DFT results

Within HSE06 hybrid DFT, PuPd2Si2 (I4/mmm) (+0.8% biaxial strain in the (110) plane) (remark: doubtful: the result may have an error that comes from the set-up or the analysis) is found to have a maximum site-projected spin moment of 4.823 Bohr magnetons.

TaV2C2 (R-3m) was studied in BEEF-vdW (remark: doubtful: it includes the strain energy of another functional's geometry), where its formation energy equals -0.5 eV/atom.